Computed values

| Compound | Space group | System | Method | Result |
|---|---|---|---|---|
| monoclinic Au6Si2O7 | #12 | same cell size and shape as Ag6Si2O7 | r2SCAN+rVV10 | calculated E_gap 0.00 eV |
| orthorhombic Ag3Al5 | #47 | - | LDA | DOS within ~0.2 eV of E_F 0.356 states/eV per atom |